DFT results

Calculations on the point defect V_{Pd}⁰ in Ga2LiPd (Fm-3m, no. 225) (32-atom host supercell) with DFT (PBE) yield a DOS within ~0.4 eV of E_F of 0.267 states/eV per atom.